Computed values

ZrO2 (Pca2₁) doped with Ce at 6.25% of the cation sublattice, (001) film, +2% biaxial strain, one Zr30Ce2O64 SQS by PBEsol (remark: not checked against measurements) → mean static dielectric constant at fixed strain 30.5, out-of-plane static relative permittivity of the film, strain-clamped 31.6, average ion-clamped dielectric constant ε_∞ 5.68, static dielectric constant along the long a axis at fixed strain 25.0, low-frequency dielectric constant along [010], clamped cell 34.9, polar-axis (c) static dielectric constant, strain-clamped 31.6
P42/nmc tetragonal HfO2, Mg on 3.12% of cation sites, compensating O vacancies on 1.56% of O sites, in-plane lattice fixed to the polar phase's (111) plane at +2% biaxial strain, most stable orientation of this phase, one Hf31MgO63 special quasirandom structure by LDA (remark: the same calculation in r2SCAN+rVV10 missed its lab check; the tetragonal cell is distorted, and is tetragonal only on average; linear only in small fields) → mean static dielectric constant at fixed strain 30.3, static κ normal to the film at fixed strain, fourfold axis about 55° off the film normal 26.6, lowest eigenvalue of the clamped static dielectric tensor 18.8, ε_2^S (static, ε_1^S ≤ ε_2^S ≤ ε_3^S, principal values) 28.0, largest eigenvalue of the static dielectric tensor at fixed strain 44.2
Sc-substituted m-phase Hf0.5Zr0.5O2 (P21/c) with a Sc cation fraction of 6.25% and a compensating O-vacancy fraction of 1.56%, in-plane lattice fixed to the polar phase's (111) plane at -2% biaxial strain, most stable orientation of this phase, one Hf15Zr15Sc2O63 special quasirandom structure by r2SCAN+rVV10 (remark: not checked against measurements; the monoclinic phase is strongly distorted) → mean static dielectric constant at fixed strain 22.0, ε_zz(0) at fixed strain, z along the film normal, long axis ≈55° and twofold axis ≈55° from z, z within its acute angle 21.6, average ion-clamped dielectric constant ε_∞ 4.71, lowest eigenvalue of the clamped static dielectric tensor 16.8, ε_2^S (static, ε_1^S ≤ ε_2^S ≤ ε_3^S, principal values) 21.6, largest eigenvalue of the static dielectric tensor at fixed strain 27.6
P42/nmc tetragonal ZrO2, Pb on 3.12% of cation sites, compensating O vacancies on 1.56% of O sites, fully relaxed, single Zr31PbO63 SQS by PBEsol (remark: the same calculation in r2SCAN+rVV10 missed its lab check; functionals disagree widely) → mean static dielectric constant at fixed strain 59.8, lowest eigenvalue of the clamped static dielectric tensor 21.3, ε_2^S (static, ε_1^S ≤ ε_2^S ≤ ε_3^S, principal values) 78.7, largest eigenvalue of the static dielectric tensor at fixed strain 79.4
monoclinic (P21/c) HfO2 with La on 6.25% of the cation sites, Sc on 6.25% of the cation sites and compensating vacancies on 3.12% of the O sites, stress-free, one quasi-random Hf28La2Sc2O62 cell by PBEsol → mean static dielectric constant at fixed strain 18.7, lowest eigenvalue of the clamped static dielectric tensor 16.1, ε_2^S (static, ε_1^S ≤ ε_2^S ≤ ε_3^S, principal values) 19.2, largest eigenvalue of the static dielectric tensor at fixed strain 20.9
MgO in the rock-salt structure with Be occupying 1 of the 16 Mg sites in the cell, (111) film clamped to the lattice of VN, space group Cm, pseudocubic axes a ≤ b ≤ c, single domain at 0 K and fixed strain by LDA (remark: the same calculation in r2SCAN+rVV10 missed its lab check; r2SCAN+rVV10 misses the rise in permittivity seen in real (Be,Mg)O films) → average total (electronic + ionic) dielectric constant 9.45, static relative permittivity along the film normal 10.2, ε_s along a 9.40, b-axis static k value 9.40, static permittivity parallel to the c axis 9.55
Mg-substituted m-phase Hf0.5Zr0.5O2 (P21/c) with a Mg cation fraction of 6.25% and a compensating O-vacancy fraction of 3.12%, in-plane lattice fixed to the polar phase's (001) plane at 0% biaxial strain, most stable orientation of this phase, one Hf15Zr15Mg2O62 special quasirandom structure by PBEsol (remark: not checked against measurements) → mean static dielectric constant at fixed strain 18.5, static ε_zz at fixed strain, z along the film normal, the long axis along z and the twofold axis normal to z 16.0, average ion-clamped dielectric constant ε_∞ 4.98, lowest eigenvalue of the clamped static dielectric tensor 15.8, ε_2^S (static, ε_1^S ≤ ε_2^S ≤ ε_3^S, principal values) 19.8, largest eigenvalue of the static dielectric tensor at fixed strain 19.8
TiO2:Y,W (rutile, 2 Y_Ti + 1 W_Ti in 8 f.u.), minimum-energy arrangement among those tried, cell and ions relaxed to zero stress, Imm2, a ≤ b along the undistorted rutile axes, single-domain state, fixed cell, 0 K by r2SCAN+rVV10 with PBEsol's Born charges and ε∞ (remark: this method missed its lab check; the cell is polar, so this may be a frozen ferroelectric's response; undoped rutile TiO2 comes out much too soft) → average total (electronic + ionic) dielectric constant 45.3, ε_s along a 48.9, b-axis static k value 48.9, static permittivity parallel to the c axis 38.1
polar orthorhombic (Pca21) ZrO2 with Ba on 3.12% of the cation sites and compensating vacancies on 1.56% of the O sites, (111) film at 0% biaxial strain, one quasi-random Zr31BaO63 cell by PBEsol (remark: not checked against measurements) → mean static dielectric constant at fixed strain 26.6, out-of-plane static relative permittivity of the film, strain-clamped 26.9, average ion-clamped dielectric constant ε_∞ 5.48, static dielectric constant along the long a axis at fixed strain 23.1, low-frequency dielectric constant along [010], clamped cell 28.3, polar-axis (c) static dielectric constant, strain-clamped 28.4
r-TiO2 (rutile phase), (101) film strained 50% of the way to the lattice of WO2, space group P1, the ideal rutile cell's axes, single domain at 0 K and fixed strain by PBEsol (remark: the same calculation in r2SCAN+rVV10 missed its lab check; undoped rutile TiO2 comes out much too soft) → average total (electronic + ionic) dielectric constant 223, static relative permittivity along the film normal 246, ε_s along a 134, b-axis static k value 152, static permittivity parallel to the c axis 383
SrTiO3 perovskite with 2 Nd on Sr sites and 1 strontium vacancy per 4 f.u., lowest-energy configuration found, relaxed at zero stress, space group Cm, pseudocubic axes a ≤ b ≤ c, single domain, clamped, 0 K by PBEsol (remark: the same calculation in r2SCAN+rVV10 missed its lab check; a very soft mode makes the permittivity uncertain along one axis; functionals disagree over twofold along one direction; the cell is polar, so this may be a frozen ferroelectric's response; omits the quantum motion that keeps real SrTiO3 non-polar) → average total (electronic + ionic) dielectric constant 261, ε_s along a 550, b-axis static k value 107, static permittivity parallel to the c axis 125
tetragonal P42/nmc phase of HfO2 with Y (12.5% of cation sites) and Si (6.25% of cation sites), charge-balanced by vacancies on 3.12% of the O sublattice, fully relaxed, single Hf26Y4Si2O62 SQS by r2SCAN (remark: the same calculation in r2SCAN+rVV10 missed its lab check; the tetragonal cell is distorted, and is tetragonal only on average; the cell is held, and may deform if free) → mean static dielectric constant at fixed strain 31.9, lowest eigenvalue of the clamped static dielectric tensor 22.9, ε_2^S (static, ε_1^S ≤ ε_2^S ≤ ε_3^S, principal values) 30.9, largest eigenvalue of the static dielectric tensor at fixed strain 41.9
P21/c Hf0.5Zr0.5O2 with 6.25% of the cations replaced by Al and 6.25% by Ta, in-plane lattice fixed to the polar phase's (001) plane at +2% biaxial strain, most stable orientation of this phase, one Hf14Zr14Al2Ta2O64 special quasirandom structure by LDA (remark: not checked against measurements) → mean static dielectric constant at fixed strain 18.8, static permittivity normal to the film at fixed strain, with its long axis in the film's plane and its twofold axis in the film's plane 21.2, average ion-clamped dielectric constant ε_∞ 5.10, lowest eigenvalue of the clamped static dielectric tensor 15.9, ε_2^S (static, ε_1^S ≤ ε_2^S ≤ ε_3^S, principal values) 19.2, largest eigenvalue of the static dielectric tensor at fixed strain 21.3
tetragonal (P42/nmc) HfO2 with La on 12.5% of the cation sites and compensating vacancies on 3.12% of the O sites, with the dopants clustered on neighbouring sites, Hf28La4O62 supercell, cell shape and volume relaxed to zero stress by r2SCAN+rVV10 (remark: this method missed its lab check; the tetragonal cell is distorted, and is tetragonal only on average) → mean static dielectric constant at fixed strain 27.1, lowest eigenvalue of the clamped static dielectric tensor 22.5, ε_2^S (static, ε_1^S ≤ ε_2^S ≤ ε_3^S, principal values) 26.9, largest eigenvalue of the static dielectric tensor at fixed strain 31.9
tetragonal (P42/nmc) ZrO2 with Ge on 6.25% of the cation sites, clamped to the polar phase's (001) plane at +2% biaxial strain, in its own lowest orientation, one quasi-random Zr30Ge2O64 cell by r2SCAN (remark: the same calculation in r2SCAN+rVV10 missed its lab check; the tetragonal cell is distorted, and is tetragonal only on average) → mean static dielectric constant at fixed strain 22.3, strain-clamped static relative permittivity normal to the film, fourfold axis perpendicular to the film normal 25.6, lowest eigenvalue of the clamped static dielectric tensor 17.1, ε_2^S (static, ε_1^S ≤ ε_2^S ≤ ε_3^S, principal values) 24.2, largest eigenvalue of the static dielectric tensor at fixed strain 25.7
V- and N-doped o-HfO2 (Pca2₁), V on 6.25% of cation sites and N on 3.12% of anion sites, fully relaxed, single Hf30V2O62N2 SQS by HSE06 → mean static dielectric constant at fixed strain 22.6, static dielectric constant along the long a axis at fixed strain 19.6, low-frequency dielectric constant along [010], clamped cell 23.8, polar-axis (c) static dielectric constant, strain-clamped 24.4